Q: What does DFT (PBEsol) give for HfTi3Si4 (space group P21/m) (-1.5% uniaxial strain along [100])?
A: The calculated band gap is 0.00 eV.

Q: What does PBE+D3(BJ) give for CdAl2SnO6 (space group P-3m1) (on the lattice of ZnAl2SnO6)?
A: The calculated band gap is 0.00 eV.

Task: estimate the PBE+D3(BJ) result for 1T-PtSe2 (space group P-3m1) (biaxially strained by -1.2% in the (0001) plane).
Answer: calculated band gap 0.00 eV
In the lab, PtSe2 (1T, P-3m1) shows a band gap of 0.62 eV (film, bilayer, scanning tunneling spectroscopy).

Task: estimate the DFT (PBEsol) result for Sn3TiS8 (space group R-3m) (+2.25% (0001) biaxial strain, out-of-plane dimension fixed).
Answer: calculated band gap 0.49 eV